DFT results

δ′-NbN was studied in DFT (r2SCAN), where its density equals 8.33 g/cm³, its energy above competing phases equals 21 meV/atom, its cohesive energy equals 6.92 eV/atom and its states at Fermi level equals 0.17 per eV per atom. When NbN (NaCl type, Fm-3m) is measured, the cohesive energy is 7.405 eV per atom. When NbN (fcc, Fm-3m) is measured, the density is 8.4 g/cm³ (298 K). GeBrF (space group P212121) was studied in r²SCAN+rVV10, where its density equals 3.91 g/cm³, its energy above competing phases equals 44 meV/atom and its cohesive energy equals 3.49 eV/atom. Within DFT (r2SCAN), Th3N4 (space group No. 166) is found to have a density of 10.50 g/cm³ and a cohesive energy of 7.12 eV/atom. In the lab, it shows a density of 10.54 g/cm³ (Al4C3 type, 298 K, X-ray density, X-ray powder diffraction). Within DFT (r2SCAN), Pd3Hg2O2 (space group No. 166) is found to have a density of 10.01 g/cm³, an energy above competing phases of 71 meV/atom, a cohesive energy of 3.04 eV/atom and a states at Fermi level of 0.34 per eV per atom. KCdSb (space group No. 194) was studied in r²SCAN+rVV10, where its density equals 4.52 g/cm³, its energy above competing phases equals 29 meV/atom and its cohesive energy equals 2.17 eV/atom. Within DFT (r2SCAN), MgPtSn (space group No. 166) is found to have a density of 8.88 g/cm³, an energy above competing phases of 59 meV/atom, a cohesive energy of 4.22 eV/atom and a states at Fermi level of 0.31 per eV per atom. LiReO4 (space group I41/a) was studied in DFT (r2SCAN), where its density equals 5.55 g/cm³, its energy above competing phases equals 69 meV/atom and its cohesive energy equals 5.34 eV/atom. In the lab, LiReO4 (phase not stated) shows a density of 4.61 g/cm³. Within DFT (r2SCAN), Cu3Sb (space group Fm-3m) is found to have a density of 8.84 g/cm³, an energy above competing phases of 210 meV/atom, a cohesive energy of 3.35 eV/atom and a states at Fermi level of 0.26 per eV per atom. Within DFT (r2SCAN), BeZnSn2Sb4 (space group No. 121) is found to have a density of 5.55 g/cm³, an energy above competing phases of 5 meV/atom and a cohesive energy of 2.80 eV/atom. ZnGeSbP (space group No. 33) was studied in r²SCAN+rVV10, where its density equals 5.12 g/cm³, its energy above competing phases equals 42 meV/atom and its cohesive energy equals 3.14 eV/atom. V2O5 (space group No. 11) was studied in r²SCAN+rVV10, where its density equals 3.34 g/cm³, its energy above competing phases equals 48 meV/atom and its cohesive energy equals 5.90 eV/atom. In the lab, V2O5 (Pmmn) shows a cohesive energy of 5.6292 eV per atom (0 K). In the lab, V2O5 (orthorhombic, Pmmn) shows a density of 3.35 g/cm³ (theoretical density). Within DFT (r2SCAN), LaCuGa6 (space group No. 123) is found to have a density of 6.96 g/cm³, an energy above competing phases of -19 meV/atom, a cohesive energy of 3.54 eV/atom and a states at Fermi level of 0.19 per eV per atom. CsPb2Nb3O10 (space group Pmc21) was studied in DFT (r2SCAN), where its density equals 6.72 g/cm³, its energy above competing phases equals 0 meV/atom and its cohesive energy equals 5.87 eV/atom. Within r²SCAN+rVV10, Na5O2Cl (space group No. 140) is found to have a density of 2.30 g/cm³, an energy above competing phases of 114 meV/atom and a cohesive energy of 3.04 eV/atom. LuWSe2Br3 (space group No. 5) was studied in r²SCAN+rVV10, where its density equals 6.51 g/cm³, its energy above competing phases equals 18 meV/atom and its cohesive energy equals 4.69 eV/atom. Within r²SCAN+rVV10, Na2BeI4 (space group Fddd) is found to have a density of 3.74 g/cm³, an energy above competing phases of 52 meV/atom and a cohesive energy of 2.78 eV/atom. PaH2 (space group Fm-3m) was studied in DFT-PBEsol, where its density equals 10.86 g/cm³ and its states at Fermi level equals 2.21 per eV per atom. Within DFT (r2SCAN), L12 TiPt3 (space group No. 221) is found to have a density of 17.44 g/cm³, an energy above competing phases of -62 meV/atom, a cohesive energy of 6.33 eV/atom and a states at Fermi level of 0.25 per eV per atom. Sr2ScIn3O8 (space group No. 31) was studied in DFT (r2SCAN), where its density equals 6.28 g/cm³, its energy above competing phases equals 5 meV/atom and its cohesive energy equals 5.27 eV/atom. CaGeH (space group No. 166) was studied in DFT (r2SCAN), where its density equals 3.46 g/cm³, its energy above competing phases equals 36 meV/atom, its cohesive energy equals 3.35 eV/atom and its states at Fermi level equals 0.07 per eV per atom. Within r²SCAN+D4, BiSeBr (space group No. 62) is found to have a density of 6.71 g/cm³ and an energy above competing phases of -20 meV/atom. Experiment gives it a density of 6.94 g/cm³ (298 K, X-ray). Within r²SCAN+rVV10, SrSeO3 (space group No. 62) is found to have a density of 4.76 g/cm³, an energy above competing phases of -134 meV/atom and a cohesive energy of 4.75 eV/atom. Within DFT (r2SCAN), YbNi2Si2 (space group I4/mmm) is found to have a density of 7.85 g/cm³, an energy above competing phases of -48 meV/atom, a cohesive energy of 4.91 eV/atom and a states at Fermi level of 1.10 per eV per atom. Within DFT (r2SCAN), K2Cu2TiS4 (space group No. 132) is found to have a density of 3.22 g/cm³, an energy above competing phases of -66 meV/atom and a cohesive energy of 4.12 eV/atom.